| formula | space group | theory | atomic volume [Å^3/atom] |
|---|---|---|---|
| Ba4Pd3Cu | Pmm2 | r²SCAN+rVV10 | 30.2 |
| MnCoB3 | Cmcm | r²SCAN | 7.7 |